{"compound": "Ga2Te2Se", "space_group": "Cc", "method": "PET-OMat-S+D3(BJ) (machine-learned potential)", "volume [Å³/atom]": 29}
{"compound": "Y3Zn4Al7", "space_group": "C2/m", "system": "Ga(Zn) defect (9-fold site), 1 of 12 replaced", "method": "HSE06 hybrid DFT", "energy of substitution [eV]": -0.2}
{"compound": "Zr2NbAg", "system": "(110) film, approximately 7 Å thick, with Au on the outermost Ag sites", "method": "r2SCAN meta-GGA", "E_vac − E_F [eV]": 4.2}
{"compound": "TmFe4Si2", "space_group": "P42/mnm", "method": "HSE06 hybrid DFT", "density of states within about 0.4 eV of the Fermi energy [states/eV per atom]": 0.379, "spin polarisation in the vicinity of the Fermi level [%]": -17.76, "largest local magnetic moment (spin contribution) [μ_B]": 2.751}
{"compound": "CrMnSe4", "system": "neutral Mn-on-Cr antisite in a sheet, 36-atom cell", "method": "r2SCAN+rVV10", "density of states within about 0.4 eV of the Fermi energy [states/eV per atom]": 0.298, "spin polarisation in the vicinity of the Fermi level [%]": 56.68, "total magnetic moment per cell [μ_B]": 32.72, "largest local magnetic moment (spin contribution) [μ_B]": 3.315}
{"compound": "Ru5PdGa5Pb", "space_group": "P1", "system": "distant pair", "method": "DFT (PBEsol)", "remark": "doubtful: the cell, or its vacuum, may be too small for this result", "pair interaction energy E_int (negative values indicate attraction) [eV]": -0.046}
{"compound": "Mg4Hg6Te5S3Se2", "space_group": "C2", "method": "MS0", "remark": "doubtful: it includes the strain energy of another functional's geometry", "Mg2Hg3S4Se–Mg2Hg3Te4Se mixing energy (I-4m2 endmembers as reference) [meV atom⁻¹]": 35.97}
{"compound": "Ca2Cu3O5(100) surface", "space_group": "Cmmm", "system": "7.7 Å thick", "method": "r2SCAN meta-GGA", "surface formation energy [J/m²]": 1.2}
{"compound": "Ir2Pt", "space_group": "I4/mmm", "system": "(100) surface, 9.6 Å film", "method": "MS-B86bl", "remark": "doubtful: it includes the strain energy of another functional's geometry", "surface formation energy [J/m²]": 2.8}
{"compound": "Ca2Ni", "space_group": "Cmcm", "method": "HSE06 hybrid DFT", "remark": "doubtful: it includes the strain energy of another functional's geometry", "formation enthalpy [eV/atom]": 0.0}
{"compound": "β-cadmium(II) oxalate", "system": "Si(C) defect, 1 of 8 replaced", "method": "DFT-LDA", "remark": "doubtful: it includes the strain energy of another functional's geometry", "energy of substitution [eV]": -2.0}
{"compound": "Pt2NiAgAl6(11-20) surface", "space_group": "P3m1", "system": "8.4 Å thick", "method": "SOGGA", "density of states within about 0.2 eV of the Fermi energy [states/eV per atom]": 0.341}
{"compound": "r-boron nitride", "space_group": "R3m", "system": "Si(N) defect, 1 of 32 replaced", "method": "r2SCAN+rVV10", "lattice constant a [Å]": 2.508, "average distance from the dopant site to its 3 nearest neighbors [Å]": 1.913}
{"compound": "Al4P2AsSb", "space_group": "P3m1", "method": "MACE-MPA-0 (machine-learned potential)", "B_0 [GPa]": 78}
{"compound": "MgLa2(100) surface", "space_group": "Cmcm", "system": "5.7 Å thick", "method": "HSE06 hybrid DFT", "calculated band gap [eV]": 0.0}
{"compound": "TaW2Mo(110) surface", "space_group": "P4mm", "system": "6.7 Å thick", "method": "WC", "density of states within about 0.2 eV of the Fermi energy [states/eV per atom]": 1.004}